Relaxed structures from a DFT study of aniline adsorbed on hydroxylated tetragonal SrTiO3(001), SrO-ended, with 3.3 OH that bridge two Sr and 3.3 lattice OH per nm²

They can include metastable forms and reference structures, such as a clean host or a free molecule. Learned potentials proposed many of the starting structures, and made any amorphous part.

A slab (C6H23NO64Sr24Ti16), relaxed in r2SCAN+rVV10 with the first 52 atoms held:
134
Lattice="11.0046 0 0 0 11.0046 0 0 0 34" pbc="T T F"
H 7.202 3.811 5.001
H 1.052 4.454 5.002
H 1.699 9.312 5
H 6.559 9.95 5.001
O 7.132 3.881 5.954
O 1.125 4.382 5.954
O 1.627 9.383 5.953
O 6.628 9.88 5.954
H 8.071 2.937 6.75
H 2.567 8.441 6.75
H 5.689 10.823 6.749
H 0.185 5.322 6.752
O 5.189 0.32 7.47
O 8.568 2.433 7.471
O 10.689 5.822 7.472
O 3.065 7.939 7.47
Sr 2.659 0.046 7.571
O 10.838 0.168 7.592
O 2.918 2.586 7.591
Sr 0.096 2.71 7.569
Sr 5.461 2.849 7.569
Sr 2.797 5.41 7.571
Sr 8.16 5.549 7.572
O 5.336 5.67 7.591
O 8.421 8.091 7.593
Sr 5.598 8.211 7.57
Sr 10.963 8.352 7.569
Sr 8.299 10.91 7.571
O 6.912 4.096 9.231
O 1.341 4.164 9.23
O 1.41 9.598 9.231
O 6.843 9.667 9.232
Ti 10.989 0.018 9.427
O 6.875 1.38 9.446
Ti 2.769 2.735 9.428
O 9.629 4.127 9.438
Ti 5.487 5.519 9.428
O 1.373 6.882 9.445
Ti 8.273 8.237 9.431
O 4.128 9.629 9.438
Ti 5.491 0.014 9.511
O 1.373 1.379 9.488
Ti 8.268 2.739 9.513
O 4.128 4.127 9.488
Ti 10.993 5.516 9.513
O 6.875 6.882 9.488
Ti 2.765 8.243 9.513
O 9.63 9.63 9.49
O 4.135 1.363 9.721
O 9.615 1.387 9.721
O 4.112 6.889 9.72
O 9.636 6.866 9.723
Sr 2.704 0.048 11.438
Sr 0.053 2.712 11.432
Sr 5.468 2.804 11.432
O 2.598 2.899 11.44
O 8.121 2.931 11.421
O 0.133 5.341 11.43
O 5.646 5.347 11.437
Sr 2.788 5.444 11.445
Sr 8.206 5.548 11.437
Sr 5.557 8.212 11.423
Sr 10.96 8.307 11.439
O 2.634 8.444 11.446
O 8.106 8.397 11.422
O 0.162 10.849 11.437
O 5.606 10.834 11.427
Sr 8.291 10.95 11.429
O 4.164 1.383 13.161
O 9.638 1.403 13.151
O 4.154 6.94 13.171
O 9.653 6.891 13.184
Ti 5.496 0.001 13.339
O 6.913 1.367 13.326
Ti 8.26 2.747 13.334
O 1.397 6.855 13.335
Ti 10.991 0.01 13.445
O 1.395 1.355 13.388
Ti 2.774 2.713 13.449
O 4.104 4.147 13.378
O 9.62 4.149 13.42
Ti 5.482 5.517 13.437
Ti 10.975 5.502 13.352
O 6.904 6.84 13.369
Ti 2.714 8.218 13.359
Ti 8.247 8.241 13.43
O 9.614 9.642 13.367
O 6.824 9.627 13.535
O 1.327 4.143 13.647
O 6.903 4.085 13.637
O 4.11 9.685 13.585
O 1.392 9.579 13.656
Sr 8.244 10.961 15.205
O 10.826 0.156 15.284
O 2.941 2.561 15.292
Sr 0.083 2.68 15.289
Sr 5.472 2.872 15.3
Sr 2.763 5.349 15.324
O 5.334 5.646 15.285
Sr 8.138 5.588 15.344
Sr 5.465 8.179 15.256
O 8.318 8.18 15.281
O 5.618 0.393 15.384
O 8.564 2.45 15.37
O 10.711 5.845 15.385
O 2.918 7.834 15.386
Sr 10.907 8.378 15.352
Sr 2.702 10.991 15.358
H 8.054 2.936 16.094
H 0.152 5.331 16.125
H 2.529 8.364 16.137
H 5.237 10.834 16.112
O 1.06 4.333 16.935
O 7.127 3.822 16.95
O 1.601 9.379 16.98
O 4.695 9.723 17.058
H 3.888 9.558 17.555
H 7.284 3.655 17.881
H 1.057 4.362 17.893
H 1.587 9.363 17.938
H 6.409 10.306 17.856
N 7.437 10.329 17.865
H 6.094 8.101 18.244
C 7.995 9.076 18.168
H 10.038 9.774 18.171
C 7.169 7.955 18.278
C 9.382 8.912 18.261
H 7.801 0.083 18.427
C 7.718 6.688 18.419
C 9.922 7.641 18.409
H 7.06 5.829 18.468
C 9.099 6.518 18.466
H 11 7.523 18.46
H 9.532 5.528 18.558

A slab (C6H23NO64Sr24Ti16), relaxed in r2SCAN+rVV10 with the first 52 atoms held:
134
Lattice="11.0046 0 0 0 11.0046 0 0 0 34" pbc="T T F"
H 7.202 3.811 5.001
H 1.052 4.454 5.002
H 1.699 9.312 5
H 6.559 9.95 5.001
O 7.132 3.881 5.954
O 1.125 4.382 5.954
O 1.627 9.383 5.953
O 6.628 9.88 5.954
H 8.071 2.937 6.75
H 2.567 8.441 6.75
H 5.689 10.823 6.749
H 0.185 5.322 6.752
O 5.189 0.32 7.47
O 8.568 2.433 7.471
O 10.689 5.822 7.472
O 3.065 7.939 7.47
Sr 2.659 0.046 7.571
O 10.838 0.168 7.592
O 2.918 2.586 7.591
Sr 0.096 2.71 7.569
Sr 5.461 2.849 7.569
Sr 2.797 5.41 7.571
Sr 8.16 5.549 7.572
O 5.336 5.67 7.591
O 8.421 8.091 7.593
Sr 5.598 8.211 7.57
Sr 10.963 8.352 7.569
Sr 8.299 10.91 7.571
O 6.912 4.096 9.231
O 1.341 4.164 9.23
O 1.41 9.598 9.231
O 6.843 9.667 9.232
Ti 10.989 0.018 9.427
O 6.875 1.38 9.446
Ti 2.769 2.735 9.428
O 9.629 4.127 9.438
Ti 5.487 5.519 9.428
O 1.373 6.882 9.445
Ti 8.273 8.237 9.431
O 4.128 9.629 9.438
Ti 5.491 0.014 9.511
O 1.373 1.379 9.488
Ti 8.268 2.739 9.513
O 4.128 4.127 9.488
Ti 10.993 5.516 9.513
O 6.875 6.882 9.488
Ti 2.765 8.243 9.513
O 9.63 9.63 9.49
O 4.135 1.363 9.721
O 9.615 1.387 9.721
O 4.112 6.889 9.72
O 9.636 6.866 9.723
Sr 2.71 0.054 11.439
Sr 0.056 2.715 11.437
Sr 5.469 2.804 11.441
O 2.598 2.897 11.448
O 8.116 2.934 11.415
O 0.136 5.344 11.434
Sr 2.793 5.441 11.444
O 5.639 5.354 11.439
Sr 8.208 5.553 11.439
Sr 5.562 8.21 11.428
Sr 10.954 8.302 11.439
O 2.639 8.444 11.442
O 8.103 8.383 11.43
O 0.166 10.848 11.422
O 5.599 10.832 11.431
Sr 8.287 10.948 11.421
O 9.627 1.398 13.136
O 4.158 1.374 13.183
O 4.144 6.941 13.18
O 9.647 6.895 13.214
Ti 5.516 0.01 13.348
O 6.911 1.364 13.311
Ti 8.279 2.755 13.33
O 1.392 6.856 13.332
Ti 2.722 8.229 13.337
O 9.605 9.636 13.34
Ti 11.002 0.016 13.422
O 1.387 1.363 13.392
O 4.091 4.146 13.382
O 9.595 4.168 13.393
Ti 5.483 5.508 13.442
Ti 10.992 5.49 13.361
O 6.899 6.844 13.385
Ti 8.253 8.248 13.443
Ti 2.775 2.707 13.466
O 6.822 9.621 13.534
O 6.885 4.078 13.631
O 1.397 9.586 13.618
O 4.111 9.673 13.604
O 1.306 4.133 13.68
O 10.812 0.104 15.237
Sr 5.446 8.174 15.249
Sr 8.269 10.983 15.177
O 2.941 2.557 15.311
Sr 5.496 2.877 15.329
Sr 2.769 5.353 15.33
Sr 8.166 5.588 15.282
O 5.311 5.652 15.281
O 8.316 8.209 15.327
Sr 10.949 8.37 15.292
O 5.669 0.388 15.397
O 8.57 2.463 15.351
Sr 0.126 2.615 15.427
O 10.71 5.839 15.398
O 2.846 7.839 15.398
Sr 2.736 10.975 15.371
H 8.079 2.989 16.063
H 0.183 5.319 16.116
H 2.541 8.433 16.115
H 5.305 10.807 16.132
O 7.185 3.953 16.892
O 4.513 9.74 16.928
O 1.108 4.376 16.974
O 1.383 9.54 17.031
H 9.835 9.957 17.611
H 0.752 0.178 17.657
H 7.374 3.697 17.796
H 1.837 9.21 17.812
N 0.324 1.079 17.934
H 0.988 4.559 17.908
H 4.481 9.831 17.881
H 7.406 9.77 18.114
C 9.292 10.786 18.052
C 10.009 0.955 18.341
C 7.94 10.684 18.356
H 0.9 1.664 18.522
C 7.274 0.73 18.982
C 9.338 1.995 18.999
H 6.22 0.65 19.216
H 9.878 2.903 19.248
C 7.994 1.871 19.322
H 7.499 2.683 19.845

A slab (C6H23NO64Sr24Ti16), relaxed in r2SCAN+rVV10 with the first 52 atoms held:
134
Lattice="11.0046 0 0 0 11.0046 0 0 0 34" pbc="T T F"
H 7.202 3.811 5.001
H 1.052 4.454 5.002
H 1.699 9.312 5
H 6.559 9.95 5.001
O 7.132 3.881 5.954
O 1.125 4.382 5.954
O 1.627 9.383 5.953
O 6.628 9.88 5.954
H 8.071 2.937 6.75
H 2.567 8.441 6.75
H 5.689 10.823 6.749
H 0.185 5.322 6.752
O 5.189 0.32 7.47
O 8.568 2.433 7.471
O 10.689 5.822 7.472
O 3.065 7.939 7.47
Sr 2.659 0.046 7.571
O 10.838 0.168 7.592
O 2.918 2.586 7.591
Sr 0.096 2.71 7.569
Sr 5.461 2.849 7.569
Sr 2.797 5.41 7.571
Sr 8.16 5.549 7.572
O 5.336 5.67 7.591
O 8.421 8.091 7.593
Sr 5.598 8.211 7.57
Sr 10.963 8.352 7.569
Sr 8.299 10.91 7.571
O 6.912 4.096 9.231
O 1.341 4.164 9.23
O 1.41 9.598 9.231
O 6.843 9.667 9.232
Ti 10.989 0.018 9.427
O 6.875 1.38 9.446
Ti 2.769 2.735 9.428
O 9.629 4.127 9.438
Ti 5.487 5.519 9.428
O 1.373 6.882 9.445
Ti 8.273 8.237 9.431
O 4.128 9.629 9.438
Ti 5.491 0.014 9.511
O 1.373 1.379 9.488
Ti 8.268 2.739 9.513
O 4.128 4.127 9.488
Ti 10.993 5.516 9.513
O 6.875 6.882 9.488
Ti 2.765 8.243 9.513
O 9.63 9.63 9.49
O 4.135 1.363 9.721
O 9.615 1.387 9.721
O 4.112 6.889 9.72
O 9.636 6.866 9.723
Sr 2.716 0.053 11.444
Sr 0.06 2.715 11.425
Sr 5.462 2.804 11.434
O 2.623 2.905 11.438
O 8.113 2.933 11.418
O 0.136 5.346 11.428
O 5.636 5.352 11.443
Sr 8.199 5.545 11.439
Sr 5.555 8.208 11.424
Sr 10.953 8.304 11.434
O 8.114 8.394 11.421
O 0.166 10.843 11.425
O 5.591 10.831 11.437
Sr 8.279 10.948 11.43
Sr 2.793 5.44 11.452
O 2.646 8.446 11.45
O 9.643 1.405 13.138
O 4.197 1.4 13.195
O 9.661 6.899 13.193
O 4.154 6.955 13.194
O 1.407 1.367 13.333
O 6.928 1.36 13.32
Ti 8.244 2.731 13.331
Ti 10.959 5.484 13.344
O 1.394 6.861 13.345
Ti 10.993 0.017 13.417
O 9.62 4.148 13.396
O 4.102 4.158 13.399
O 6.909 6.832 13.361
Ti 2.702 8.218 13.354
Ti 8.219 8.235 13.428
O 9.611 9.654 13.382
Ti 5.491 10.99 13.365
Ti 2.771 2.698 13.457
Ti 5.471 5.516 13.452
O 6.822 9.611 13.516
O 1.333 4.15 13.641
O 6.897 4.077 13.65
O 1.385 9.577 13.631
O 4.104 9.704 13.636
O 10.912 0.215 15.248
Sr 8.322 10.938 15.217
O 2.919 2.549 15.298
Sr 0.082 2.712 15.275
Sr 5.466 2.822 15.289
Sr 2.768 5.344 15.328
O 5.34 5.676 15.297
Sr 5.438 8.218 15.312
O 8.291 8.178 15.281
Sr 10.886 8.304 15.259
O 5.758 0.341 15.417
O 8.579 2.443 15.365
Sr 8.099 5.582 15.357
O 10.68 5.801 15.391
O 2.869 7.835 15.408
Sr 2.564 10.956 15.441
H 8.055 2.916 16.088
H 0.15 5.313 16.131
H 2.467 8.373 16.122
H 5.252 10.831 16.119
O 7.111 3.793 16.939
O 1.075 4.344 16.947
O 4.338 9.858 16.928
O 1.239 9.359 17.048
H 10.535 10.055 17.659
H 1.748 9.159 17.837
N 9.518 10.181 17.778
H 7.253 3.64 17.874
H 1.052 4.395 17.903
H 4.371 10.003 17.875
H 10.518 7.74 18.131
C 8.806 9.037 18.145
C 9.436 7.789 18.217
H 9.287 0.008 18.303
C 7.418 9.101 18.319
H 6.913 10.062 18.265
H 9.191 5.672 18.411
C 8.684 6.633 18.379
C 7.298 6.694 18.499
C 6.677 7.942 18.493
H 6.711 5.79 18.586
H 5.6 8.013 18.605

A slab (C6H23NO64Sr24Ti16), relaxed in r2SCAN+rVV10 with the first 52 atoms held:
134
Lattice="11.0046 0 0 0 11.0046 0 0 0 34" pbc="T T F"
H 7.202 3.811 5.001
H 1.052 4.454 5.002
H 1.699 9.312 5
H 6.559 9.95 5.001
O 7.132 3.881 5.954
O 1.125 4.382 5.954
O 1.627 9.383 5.953
O 6.628 9.88 5.954
H 8.071 2.937 6.75
H 2.567 8.441 6.75
H 5.689 10.823 6.749
H 0.185 5.322 6.752
O 5.189 0.32 7.47
O 8.568 2.433 7.471
O 10.689 5.822 7.472
O 3.065 7.939 7.47
Sr 2.659 0.046 7.571
O 10.838 0.168 7.592
O 2.918 2.586 7.591
Sr 0.096 2.71 7.569
Sr 5.461 2.849 7.569
Sr 2.797 5.41 7.571
Sr 8.16 5.549 7.572
O 5.336 5.67 7.591
O 8.421 8.091 7.593
Sr 5.598 8.211 7.57
Sr 10.963 8.352 7.569
Sr 8.299 10.91 7.571
O 6.912 4.096 9.231
O 1.341 4.164 9.23
O 1.41 9.598 9.231
O 6.843 9.667 9.232
Ti 10.989 0.018 9.427
O 6.875 1.38 9.446
Ti 2.769 2.735 9.428
O 9.629 4.127 9.438
Ti 5.487 5.519 9.428
O 1.373 6.882 9.445
Ti 8.273 8.237 9.431
O 4.128 9.629 9.438
Ti 5.491 0.014 9.511
O 1.373 1.379 9.488
Ti 8.268 2.739 9.513
O 4.128 4.127 9.488
Ti 10.993 5.516 9.513
O 6.875 6.882 9.488
Ti 2.765 8.243 9.513
O 9.63 9.63 9.49
O 4.135 1.363 9.721
O 9.615 1.387 9.721
O 4.112 6.889 9.72
O 9.636 6.866 9.723
Sr 2.7 0.04 11.434
Sr 0.066 2.712 11.444
Sr 5.452 2.792 11.44
O 2.598 2.889 11.435
O 8.063 2.869 11.445
O 5.67 5.349 11.43
O 0.154 5.368 11.431
Sr 2.79 5.445 11.428
Sr 8.204 5.562 11.44
Sr 5.559 8.221 11.433
Sr 10.961 8.307 11.437
O 2.572 8.392 11.413
O 8.113 8.386 11.437
O 0.151 10.874 11.435
O 5.68 10.906 11.435
Sr 8.297 10.949 11.424
O 4.099 6.868 13.145
O 4.112 1.316 13.181
O 9.556 1.359 13.178
O 9.609 6.855 13.217
Ti 8.29 2.799 13.344
O 4.136 4.099 13.33
O 9.643 4.118 13.341
Ti 0.022 5.54 13.346
Ti 2.776 8.26 13.327
O 4.142 9.584 13.305
Ti 5.505 0.008 13.362
Ti 11.001 0.032 13.437
O 1.35 1.409 13.388
Ti 5.48 5.505 13.432
O 1.345 6.899 13.397
O 6.858 6.898 13.417
Ti 8.263 8.29 13.448
O 9.666 9.611 13.354
Ti 2.808 2.732 13.46
O 6.889 9.678 13.54
O 6.812 1.394 13.617
O 6.924 4.113 13.633
O 1.425 9.622 13.623
O 1.359 4.181 13.652
Sr 8.201 5.61 15.244
Sr 5.545 8.191 15.247
Sr 2.647 0.023 15.315
Sr 8.317 0.074 15.266
O 10.841 0.18 15.276
O 2.966 2.577 15.297
Sr 0.154 2.73 15.32
Sr 2.796 5.429 15.323
O 5.279 5.581 15.257
O 3.041 7.958 15.345
O 8.364 8.239 15.329
Sr 10.942 8.373 15.284
O 8.67 2.636 15.393
Sr 5.562 2.878 15.434
O 10.705 5.813 15.404
O 5.129 10.783 15.402
H 5.68 0.212 16.123
H 8.136 3.038 16.113
H 0.193 5.324 16.132
H 2.523 8.46 16.06
O 6.714 1.049 16.93
O 1.153 4.384 16.948
O 1.581 9.361 16.889
O 7.154 4.211 17.037
H 6.693 5.895 17.532
N 6.539 6.918 17.626
H 7.392 3.75 17.846
H 1.839 9.142 17.787
H 6.618 1.062 17.883
H 1.041 4.435 17.898
H 7.359 7.445 17.888
H 4.482 5.343 18.104
C 5.372 7.288 18.276
C 4.328 6.364 18.44
H 5.972 9.338 18.571
C 5.18 8.607 18.713
C 3.151 6.745 19.065
H 2.363 6.013 19.197
C 3.999 8.972 19.343
C 2.98 8.045 19.535
H 3.877 9.993 19.687
H 2.066 8.331 20.042

A slab (C6H23NO64Sr24Ti16), relaxed in r2SCAN+rVV10 with the first 52 atoms held:
134
Lattice="11.0046 0 0 0 11.0046 0 0 0 34" pbc="T T F"
H 7.202 3.811 5.001
H 1.052 4.454 5.002
H 1.699 9.312 5
H 6.559 9.95 5.001
O 7.132 3.881 5.954
O 1.125 4.382 5.954
O 1.627 9.383 5.953
O 6.628 9.88 5.954
H 8.071 2.937 6.75
H 2.567 8.441 6.75
H 5.689 10.823 6.749
H 0.185 5.322 6.752
O 5.189 0.32 7.47
O 8.568 2.433 7.471
O 10.689 5.822 7.472
O 3.065 7.939 7.47
Sr 2.659 0.046 7.571
O 10.838 0.168 7.592
O 2.918 2.586 7.591
Sr 0.096 2.71 7.569
Sr 5.461 2.849 7.569
Sr 2.797 5.41 7.571
Sr 8.16 5.549 7.572
O 5.336 5.67 7.591
O 8.421 8.091 7.593
Sr 5.598 8.211 7.57
Sr 10.963 8.352 7.569
Sr 8.299 10.91 7.571
O 6.912 4.096 9.231
O 1.341 4.164 9.23
O 1.41 9.598 9.231
O 6.843 9.667 9.232
Ti 10.989 0.018 9.427
O 6.875 1.38 9.446
Ti 2.769 2.735 9.428
O 9.629 4.127 9.438
Ti 5.487 5.519 9.428
O 1.373 6.882 9.445
Ti 8.273 8.237 9.431
O 4.128 9.629 9.438
Ti 5.491 0.014 9.511
O 1.373 1.379 9.488
Ti 8.268 2.739 9.513
O 4.128 4.127 9.488
Ti 10.993 5.516 9.513
O 6.875 6.882 9.488
Ti 2.765 8.243 9.513
O 9.63 9.63 9.49
O 4.135 1.363 9.721
O 9.615 1.387 9.721
O 4.112 6.889 9.72
O 9.636 6.866 9.723
Sr 2.703 0.035 11.441
Sr 0.052 2.71 11.429
Sr 5.466 2.802 11.427
O 2.59 2.91 11.428
O 8.104 2.903 11.429
O 0.15 5.355 11.431
O 5.666 5.354 11.425
Sr 2.788 5.452 11.43
Sr 8.199 5.541 11.436
Sr 5.549 8.22 11.429
Sr 10.967 8.303 11.431
O 2.597 8.408 11.433
O 8.097 8.413 11.435
O 0.163 10.853 11.433
O 5.653 10.857 11.436
Sr 8.284 10.954 11.439
O 4.135 1.37 13.14
O 9.62 1.391 13.147
O 4.108 6.883 13.137
O 9.635 6.861 13.162
Ti 8.254 2.73 13.343
O 4.138 4.13 13.347
Ti 10.992 5.505 13.338
Ti 5.476 0.007 13.361
Ti 10.988 0.005 13.431
O 1.375 1.389 13.392
O 6.868 1.393 13.426
Ti 2.777 2.732 13.431
O 9.639 4.123 13.423
Ti 5.482 5.524 13.425
O 1.365 6.892 13.432
O 6.869 6.896 13.371
Ti 2.763 8.246 13.358
Ti 8.262 8.245 13.441
O 4.148 9.617 13.412
O 9.639 9.623 13.367
O 6.923 4.11 13.615
O 1.348 4.173 13.622
O 1.429 9.612 13.64
O 6.859 9.687 13.651
Sr 0.07 2.687 15.245
O 10.835 0.156 15.263
O 2.94 2.652 15.27
Sr 5.478 2.857 15.281
Sr 2.808 5.4 15.281
Sr 8.16 5.545 15.28
O 5.341 5.66 15.266
O 8.419 8.088 15.278
Sr 5.597 8.213 15.298
Sr 10.956 8.326 15.27
Sr 2.576 0.09 15.398
O 5.148 0.331 15.4
O 8.552 2.447 15.383
O 10.699 5.786 15.414
O 3.088 7.924 15.386
Sr 8.314 10.905 15.352
H 8.085 2.931 16.13
H 0.213 5.274 16.092
H 2.583 8.388 16.123
H 5.644 10.84 16.121
O 7.143 3.883 16.931
O 1.603 9.295 16.887
O 6.588 9.875 16.909
O 1.188 4.326 17
H 1.601 2.645 17.645
H 10.171 2.781 17.758
H 1.445 9.345 17.829
N 1.589 1.647 17.918
H 7.14 3.939 17.888
H 0.935 4.682 17.857
H 6.636 9.913 17.865
C 10.194 1.818 18.259
H 2.428 1.377 18.412
C 0.415 1.184 18.504
H 8.07 1.767 18.466
C 9.001 1.257 18.696
C 0.406 0.025 19.29
C 9 0.072 19.423
H 1.351 10.56 19.547
C 10.219 10.481 19.737
H 8.072 10.64 19.771
H 10.242 9.58 20.338
